r²SCAN with HSE06 band edges run on B-Ta2O5 (space group C2/c), V on Ta's site (remark: further charges may be stable) finished: unpaired electron number in the q = 0 state = 0.00, unpaired electron number in the q = -1 state = 1, unpaired electron number in the q = -2 state = 2, unpaired electron number in the q = -3 state = 3
r²SCAN with HSE06 band edges run on orthorhombic W2O3(PO4)2 (space group Pnma, no. 62), N_{O} defect, 4c site (0.49, 0.25, 0.11) (remark: further charges may be stable) finished: unpaired electron number in the q = +3 state = 0.00, unpaired electron number in the q = +2 state = 1, unpaired electron number in the q = +1 state = 0.00, unpaired electron number in the q = -1 state = 0.00
r²SCAN+rVV10 with HSE06 band edges run on trigonal SnB2O3F2 (space group P31m, no. 157), V_{Sn} defect (remark: further charges may be stable) finished: unpaired electron number in the q = -1 state = 1, unpaired electron number in the q = -2 state = 0.00
r²SCAN with HSE06 band edges run on β-magnesium molybdate, V_{Mg} defect, 4g site at (0, 0.18, 0) (remark: further charges may be stable) finished: unpaired electron number in the q = +3 state = 1, unpaired electron number in the q = +2 state = 2, unpaired electron number in the q = 0 state = 0.00, unpaired electron number in the q = -1 state = 1, unpaired electron number in the q = -2 state = 0.00
r²SCAN+rVV10 with HSE06 band edges run on tetragonal Ba4TiSb4 (space group P42/nmc, no. 137), Nb_{Ti} defect finished: unpaired electron number in the q = +1 state = 0.00, unpaired electron number in the q = 0 state = 1
r²SCAN with HSE06 band edges run on monoclinic Pb3ZrTi2O9 (space group Cm, no. 8), N_{O} defect, site 4b, x/a = 0.2, y/b = 0.25, z/c = -0.03 finished: unpaired electron number in the q = +3 state = 0.00, unpaired electron number in the q = +2 state = 1, unpaired electron number in the q = -1 state = 0.00
r²SCAN with HSE06 band edges run on chalcopyrite BeSnP2, Sb_{Sn} defect finished: unpaired electron number in the q = +1 state = 0.00, unpaired electron number in the q = 0 state = 1, unpaired electron number in the q = -1 state = 0.00
r²SCAN with HSE06 band edges run on tetragonal NaZnP (space group P4/nmm, no. 129), Zn_{P} defect finished: unpaired electron number in the q = +2 state = 1, unpaired electron number in the q = 0 state = 1, unpaired electron number in the q = -2 state = 1, unpaired electron number in the q = -3 state = 0.00
r²SCAN with HSE06 band edges run on orthorhombic ScNbO4 (scandium orthoniobate) (space group Pnc2, no. 30), Sc_{i} defect (remark: further charges may be stable) finished: unpaired electron number in the q = +3 state = 0.00, unpaired electron number in the q = +2 state = 1, unpaired electron number in the q = 0 state = 1
r²SCAN with HSE06 band edges run on orthorhombic Zr2WO4(PO4)2 (zirconium tungstate phosphate) (space group Pbcn, no. 60), V_{W} defect finished: unpaired electron number in the q = -4 state = 0.00
r²SCAN with HSE06 band edges run on Ta9VO25 (space group I-4), Ta on V's site finished: unpaired electron number in the q = +3 state = 1, unpaired electron number in the q = +2 state = 0.00, unpaired electron number in the q = 0 state = 0.00
r²SCAN+rVV10 with HSE06 band edges run on 2H-MoSe2 (space group P63/mmc), F on Se's site (remark: The perfect crystal gains by a distortion that a defect or a carrier set off in another calculation, so it is probably unstable at 0 K, and these numbers are for the undistorted form) finished: unpaired electron number in the q = +1 state = 0.00, unpaired electron number in the q = 0 state = 1, unpaired electron number in the q = -1 state = 0.00
r²SCAN with HSE06 band edges run on pseudowollastonite (monocalcium silicate) (space group C2/c, no. 15), V_{Ca} defect, at (0, 0, 0), Wyckoff 4a (remark: further charges may be stable) finished: unpaired electron number in the q = -1 state = 1, unpaired electron number in the q = -2 state = 0.00
r²SCAN with HSE06 band edges run on monoclinic Na3ScF6 (sodium hexafluoroscandate) (space group P21/c, no. 14), V_{F} defect, 4e site (0.15, 0.18, 0.45) finished: unpaired electron number in the q = +1 state = 0.00, unpaired electron number in the q = 0 state = 1, unpaired electron number in the q = -1 state = 0.00
r²SCAN with HSE06 band edges run on rhombohedral Ba6SnNb4O18 (space group R-3m, no. 166), Nb_{Sn} defect (remark: further charges may be stable) finished: unpaired electron number in the q = +1 state = 0.00, unpaired electron number in the q = 0 state = 1
r²SCAN with HSE06 band edges run on cubic Bi3Ga5O12 (space group Ia-3d, no. 230), vanadium-on-Ga substitution, 24d site (0.38, 0, 0.25) (remark: further charges may be stable) finished: unpaired electron number in the q = +2 state = 0.00, unpaired electron number in the q = +1 state = 1, unpaired electron number in the q = 0 state = 2
r²SCAN with HSE06 band edges run on monoclinic KPO3 (potassium metaphosphate) (space group P21/c, no. 14), H_{i} defect finished: unpaired electron number in the q = +1 state = 0.00, unpaired electron number in the q = 0 state = 1, unpaired electron number in the q = -1 state = 0.00
r²SCAN with HSE06 band edges run on Ca2Al2Sn2O9 (space group Pbcn), Sn on Al's site (remark: further charges may be stable) finished: unpaired electron number in the q = +1 state = 0.00, unpaired electron number in the q = 0 state = 1
r²SCAN with HSE06 band edges run on tetragonal CuZn2AlSe4 (space group I-42m, no. 121), V_{Al} defect (remark: further charges may be stable) finished: unpaired electron number in the q = 0 state = 1, unpaired electron number in the q = -1 state = 2, unpaired electron number in the q = -2 state = 1, unpaired electron number in the q = -3 state = 0.00
r²SCAN with HSE06 band edges run on monoclinic Ca2B6O11 (dicalcium hexaborate) (space group P21/c, no. 14), B_{i} defect (remark: further charges may be stable) finished: unpaired electron number in the q = +3 state = 0.00, unpaired electron number in the q = +1 state = 0.00, unpaired electron number in the q = -1 state = 0.00, unpaired electron number in the q = -2 state = 1, unpaired electron number in the q = -3 state = 0.00
r²SCAN with HSE06 band edges run on scheelite lutetium vanadate, Lu_{i} defect finished: unpaired electron number in the q = +3 state = 0.00, unpaired electron number in the q = +2 state = 1, unpaired electron number in the q = +1 state = 2, unpaired electron number in the q = 0 state = 1
r²SCAN+rVV10 with HSE06 band edges run on tetragonal ordered Mg0.2Cd0.8S (space group I-4, no. 82), Li_{Mg} defect finished: unpaired electron number in the q = +1 state = 0.00, unpaired electron number in the q = 0 state = 1, unpaired electron number in the q = -1 state = 0.00
r²SCAN with HSE06 band edges run on rhombohedral Y6TeO12 (space group R-3, no. 148), Te_{Y} defect (remark: further charges may be stable) finished: unpaired electron number in the q = +3 state = 0.00, unpaired electron number in the q = +2 state = 1, unpaired electron number in the q = +1 state = 0.00
r²SCAN+rVV10 with HSE06 band edges run on wurtzite cadmium(II) selenide (space group P63mc, no. 186), Ti_{Cd} defect finished: unpaired electron number in the q = +2 state = 0.00, unpaired electron number in the q = +1 state = 1, unpaired electron number in the q = 0 state = 2
r²SCAN with HSE06 band edges run on tetragonal LaVO4 (space group I41/amd), Mo on V's site (remark: further charges may be stable) finished: unpaired electron number in the q = +1 state = 0.00, unpaired electron number in the q = 0 state = 1
r²SCAN with HSE06 band edges run on Hf2N2S (space group Immm), S vacancy finished: unpaired electron number in the q = +2 state = 0.00, unpaired electron number in the q = +1 state = 1, unpaired electron number in the q = 0 state = 0.00, unpaired electron number in the q = -1 state = 1
r²SCAN+rVV10 with HSE06 band edges run on rhombohedral SrCa8As6 (space group R-3, no. 148), La_{Sr} defect (remark: further charges may be stable) finished: unpaired electron number in the q = +1 state = 0.00, unpaired electron number in the q = 0 state = 1
r²SCAN with HSE06 band edges run on sulvanite-type copper tantalum sulfide, Cl_{S} defect finished: unpaired electron number in the q = +1 state = 0.00, unpaired electron number in the q = 0 state = 1, unpaired electron number in the q = -1 state = 0.00
r²SCAN with HSE06 band edges run on pyrochlore Sc2Si2O7 (space group Fd-3m), Mg on Sc's site (remark: further charges may be stable) finished: unpaired electron number in the q = 0 state = 1, unpaired electron number in the q = -1 state = 0.00
r²SCAN with HSE06 band edges run on hexagonal Sc2O2S (scandium oxysulphide) (space group P63/mmc, no. 194), S_{O} defect finished: unpaired electron number in the q = +1 state = 1, unpaired electron number in the q = 0 state = 0.00
r²SCAN with HSE06 band edges run on monoclinic Cu2GaAlSe2S2 (space group C2, no. 5), V_{Ga} defect (remark: further charges may be stable) finished: unpaired electron number in the q = 0 state = 1, unpaired electron number in the q = -2 state = 1, unpaired electron number in the q = -3 state = 0.00
r²SCAN with HSE06 band edges run on tetragonal CuAl3P2Se2 (space group P-4m2, no. 115), V_{Se} defect finished: unpaired electron number in the q = +2 state = 0.00, unpaired electron number in the q = 0 state = 0.00, unpaired electron number in the q = -1 state = 1, unpaired electron number in the q = -2 state = 0.00